Simulation summary

Cu2CdGeTe2Se2 in Fmm2, #42 | r2SCAN+rVV10 | D_calc 5.93 g/cm^3 | formation energy ΔEcp relative to the most competing phases 30 meV atom⁻¹ | E_coh per atom 3.29 eV per atom